DFT results

At the DFT (PBEsol) level, Co$_{2}$Rh$_{2}$Ru$_{2}$TiTa in Pmmm, orthorhombic (+2.4% biaxial strain in the (001) plane) shows a lattice parameter a of 3.778 Å, a cell length b of 3.872 Å, a c of 7.364 Å, a crystal density of 11.63 g/cc, an average distance from each atom to its closest neighbor of 2.630 Å and a minimum first-shell distance around Ta of 2.657 Å. According to PET-OMat-S (machine-learned potential), VTa$_{5}$C$_{2}$N$_{4}$ in Cm, monoclinic has a volume of 11 Å³/atom. According to PET-OMat-S (machine-learned potential), GaVCGe in R3m has a second-order elastic constant C$_{44}$ of 27.84 GPa, a ν$_{H}$ of 0.386, a longitudinal wave velocity of the polycrystalline aggregate of 4.889 km s⁻¹, a transverse acoustic velocity v$_{T}$ in polycrystalline form of 2.105 km s⁻¹ and a θ$_{D}$ from elastic constants of 282.9 K. According to DFT (PBE), TaNb3C4 in Pmm2 (remark: without LO-TO splitting) has a highest phonon wavenumber at q = 0 (without LO–TO splitting) of 681 cm^-1.